DFT results

At the r2SCAN+D3(BJ) level, tetragonal MgO2Sn (P4mm) (remark: doubtful) shows a harmonic mean of the directional hole effective masses of 2.820 m_0.
According to LDA, GeSi11 (Pmm2) (+2% uniaxial strain along [010]) (remark: doubtful: the gap is so narrow that the bands may be inverted) has a harmonic mean of the directional hole effective masses of 0.213 m_0.
According to MS2, cubic O7Sc2Ti2 (Fd-3m) (same cell size and shape as Yb2Ti2O7) has a harmonic mean of the directional hole effective masses of 1.090 m_0.
At the PBE level, 21R-SiC (R3m) (+4.5% uniaxial strain along [1-100]) shows a harmonic mean of the directional hole effective masses of 0.569 m_0. Experiment gives unstrained SiC (alpha, wurtzite, P63mc) a hole mass of 1 m_e (300 K).
At the GLLB-SC level, monoclinic BeHgTe4Zn2 (C2) ((001) plane strained biaxially by +2.4%) shows a harmonic mean of the directional hole effective masses of 0.210 m_0.
According to r2SCAN, InAgZr2O6 (I-42m) has a harmonic mean of the directional hole effective masses of 2.263 m_0.
At the PBE level, orthorhombic O9TeW2 (Cmmm) (uniaxially strained by -3.6% along [100]) (remark: doubtful) shows a harmonic mean of the directional hole effective masses of 1.708 m_0 and a strain-induced change in total energy of 22.45 meV atom⁻¹.
At the PBEsol level, rhombohedral GeO6Si2Zn (R3) shows a harmonic mean of the directional hole effective masses of 1.323 m_0.
According to r2SCAN, rhombohedral GaMg3O6Sc (R3m) ([1-100]–[0001] shear strain: +0.75%) has a harmonic mean of the directional hole effective masses of 1.298 m_0.
According to PBE, Cd2MgSSe2 (I-4m2) has a harmonic mean of the directional hole effective masses of 0.324 m_0, a G_VRH of 16.10 GPa, a Young's modulus E in the Hill approximation of 43.39 GPa, an elastic stiffness constant C11 of 74.58 GPa and an elastic stiffness constant C12 of 27.20 GPa.
According to r2SCAN+D3(BJ), demicheleite-(Cl) (BiSCl) (Pnma) (-1% biaxial strain in the (001) plane) has a harmonic mean of the directional hole effective masses of 0.817 m_0, a strain-induced change in total energy of 0.635 meV atom⁻¹ and a mean biaxial stress (tension positive) of -0.383 GPa.
According to LDA, rhombohedral ordered Ga0.2Al0.8Sb (R3m) has a harmonic mean of the directional hole effective masses of 0.144 m_0.
At the AM05 level, high quartz (O2Si) (uniaxially strained by +1% along [1-100]) (remark: doubtful) shows a harmonic mean of the directional hole effective masses of 2.474 m_0.
At the r2SCAN+D3(BJ)-ATM level, rhombohedral C2SiTi (R3m) (uniaxially strained by -1.6% along [0001]) shows a harmonic mean of the directional hole effective masses of 1.331 m_0, a strain-induced change in total energy of 3.274 meV atom⁻¹ and a uniaxial stress σ (positive in tension) of -5.619 GPa.
According to PBE, monoclinic F3N3Y4 (C2) has a harmonic mean of the directional hole effective masses of 2.206 m_0.
According to PBEsol, Ga3AlAs3Sb (Cm) (+1.6% uniaxial strain along [001]) (remark: doubtful: the gap is so narrow that the bands may be inverted) has a harmonic mean of the directional hole effective masses of 0.064 m_0.
According to r2SCAN, rhombohedral Cl4PbSr (R-3m) (remark: doubtful) has a harmonic mean of the directional hole effective masses of 1.143 m_0.
According to PBE, RbCaBr2I (Pmma) (-1.2% uniaxial strain along [001]) (remark: doubtful) has a harmonic mean of the directional hole effective masses of 1.105 m_0.
According to r2SCAN, orthorhombic GeHf3O8 (Cmmm) has a harmonic mean of the directional hole effective masses of 2.026 m_0.
At the PBEsol level, β-B4LaO12Sc3 (uniaxially strained by -2% along [1-100]) shows a harmonic mean of the directional hole effective masses of 1.692 m_0, a strain-induced change in total energy of 1.744 meV atom⁻¹ and a uniaxial stress σ (positive in tension) of -2.652 GPa.
At the PBEsol level, trigonal Cu2GaO4Sc (P312) ((0001) plane strained biaxially by +3%) (remark: doubtful) shows a harmonic mean of the directional hole effective masses of 2.615 m_0.
At the LDA level, monoclinic Al2Ga2O8Si (C2/m) (uniaxially strained by +0.8% along [100]) shows a harmonic mean of the directional hole effective masses of 3.304 m_0.
At the rev-vdW-DF2 level, monoclinic HfPtS4 (P2/m) ((100) plane strained biaxially by +0.75%) (remark: doubtful) shows a harmonic mean of the directional hole effective masses of 0.705 m_0.
According to PBE, monoclinic ordered Mg0.5Zn0.5Al2O4 (Cm) ((001) plane strained biaxially by -0.75%) has a harmonic mean of the directional hole effective masses of 3.589 m_0, a strain-induced change in total energy of 1.019 meV atom⁻¹ and a mean biaxial stress (tension positive) of -1.979 GPa.
At the PBE level, monoclinic AuS2Sb (C2/c) (same cell size and shape as AgSbS2) shows a harmonic mean of the directional hole effective masses of 0.418 m_0.
According to LDA, trigonal As2Ge2Te5 (P-3m1) (remark: doubtful: the gap is so narrow that the bands may be inverted) has a harmonic mean of the directional hole effective masses of 0.044 m_0.
At the revPBE+D3(BJ) level, SrPbO2 (Pma2) shows a harmonic mean of the directional hole effective masses of 0.274 m_0.
According to PBE, monoclinic AsClO4Y4 (P2/m) (remark: doubtful) has a harmonic mean of the directional hole effective masses of 0.704 m_0.
At the MS2 level, PbZrO3 (Pm-3m) (on the lattice of PbTiO3) shows a harmonic mean of the directional hole effective masses of 0.364 m_0.
According to PBE, orthorhombic O4SiTi (Pmma) (remark: doubtful) has a harmonic mean of the directional hole effective masses of 1.341 m_0.
At the PBEsol+D3 level, trigonal ordered AlTe0.5Se0.25S0.25 (P3m1) shows a harmonic mean of the directional hole effective masses of 0.372 m_0.
According to LDA, trigonal ordered LuIn0.5Ga0.5O3 (P-3m1) (remark: doubtful) has a harmonic mean of the directional hole effective masses of 0.597 m_0.